DFT results

When a free-standing β-Ga2O3 (001) slab (C2/m phase) with 5 cation layers (indexing cell: 12.2 × 3.0 × 5.8 Å, adsorbates: none) is calculated with r2SCAN+rVV10 (remark: not checked against measurements), the ECoN in cation layer 1 (numbered from the side with the higher vacuum level) is 3.9, the ECoN in cation layer 2 (numbered from the side with the higher vacuum level) is 4.8, the ECoN in cation layer 3 (numbered from the side with the higher vacuum level) is 4.9, the ECoN in cation layer 4 (numbered from the side with the higher vacuum level) is 4.4 and the ECoN in cation layer 5 (numbered from the side with the higher vacuum level) is 3.9. When a freestanding 5.01 nm thick membrane with (100) surface orientation, made of copper (space group Fm-3m, No. 225) (28-atomic-layer-thick film) is calculated with r²SCAN (remark: this method missed its lab check on elements' work functions), the work function is 4.53 eV. We ran ωB97X-D3(BJ) on the gas-phase formation of Al(SiCl3)F2 and HF from AlF3 and SiHCl3 by silylation and found that its r(Al–Si) for the bond formed in the first product is 2.41 Å, its MBO of the newly formed Al–Si bond in product 1 is 0.88, its Hirshfeld stockholder charge on the first product's aluminum atom is 0.64 e, its r(H–F) for the bond formed in the second product is 0.93 Å and its Mayer bond order of the new H-F bond in the second product is 0.97. We ran PBE0-D3(BJ) on the gas-phase reaction [NiBr2]2 → 2 NiBr2 (remark: not checked against measurements; a ground state's spin is unsure) and found that its ΔH_diss(298 K) is 131.8 kJ mol⁻¹ and its molar reaction entropy Δ_rS_m at 298 K and 1 bar is 149 J/(mol K). We ran scalar-relativistic r2SCAN on a neutral Al atom interacting with a neutral Ni atom in vacuum (lowest electronic state identified) and found that its energy of the HOMO with the atoms 1.8 Å apart is -3.93 eV and its energy of the HOMO with the atoms 2 Å apart is -3.66 eV. We ran PBEsol on the band of the Si-O stretch of OH bonded to Si (the higher in wavenumber of 2 such; one mode per cell) on α-quartz SiO2(0001) with 9.7 geminal silanols per nm² (cell covering 1.4 square nanometres) (remark: not checked against measurements; rough, from few k-points) and found that its IIR per cell (in-plane, x + y) is 2600 km/mol. When Mo(CH2CHCH2)2* → Mo(CH2CHCH2)* + CH2CHCH2* on Mo(110) is calculated with optB88-vdW//rev-vdW-DF2 (remark: this method puts whole depositions too far uphill), the reaction energy at infinite separation of the adsorbed species is 0.26 eV. When a native C interstitial (C_i) in 4H-silicon carbide (spin-polarized, total moment 1 μB at charge state +1 and 2 μB at charge state 0) is calculated with r2SCAN + one-dimensional multiphonon theory with HSE06 coupling (remark: the spin is unsure; from an extrapolated curve; other routes probably dominate; such values missed their lab check badly, and real capture can be far faster), the direct multiphonon electron capture cross-section at 300 K, charge state +1 is 4.5e-18 cm². When HCN(ads) → CH(ads) + N(ads) on Al-terminated Al3Ta(110) is calculated with r2SCAN+rVV10//rev-vdW-DF2 (remark: the same calculation in rev-vdW-DF2 missed its lab check), the forward barrier Ea,fwd, referenced to the adsorbed reactant is 0.65 eV and the ETS − E(gas-phase reactant) is -0.73 eV. When outward diffusion of F at the Si-terminated CoSi2(111) surface (the most weakly bound atom of an adsorbed layer of 4.0 F atoms/nm² (2 per cell), with the others left on the surface, from its most stable site up to 2.58 Å deep to that on the surface) is calculated with rev-vdW-DF2 (remark: not checked against measurements; the thin clean slab is slightly more stable with its upper planes slid; metastable, as a structure with a displaced host atom lies lower), the overall ΔE‡ (no ZPE correction) is 0.81 eV, the barrier zero-point correction ΔZPE is -0.03 eV and the kinetic prefactor (300 °C) is 5.7e+12 s⁻¹. We ran LAK on r2SCAN geometries on a Zn atom (bonded to 4 O; 3.39 Å from the defect) at interstitial H (charge -1; as a hydroxyl; nearest metals In at 2.3 Å, Zn at 2.4 Å, Zn at 2.5 Å, Zn at 2.5 Å and Zn at 2.6 Å) in amorphous In-Zn oxide (In:Zn = 1:5) (remark: such values missed their lab check; a learned potential made the glass; metals trap two of the electrons, and in HSE06 such forms are almost never as stable as charge +1; the sign means little, as η is near 1) and found that its C_Q (e²qQ/h) of ⁶⁷Zn is 24.5 MHz. When the aqueous cleavage of the Si-O bond of Si(OH)2F-OSi(OH)3 (a cluster model of SiO2) by HF2⁻ (3 further explicit waters, etchant at 1 mol/L, associative path) is calculated with r2SCAN-D4/SMD//B3LYP-D4 (remark: this method missed its lab check; the change with temperature is unreliable), the log10(k_Eyring/s⁻¹) per bond at 80 °C with 1 mol/L etchant is 6.0.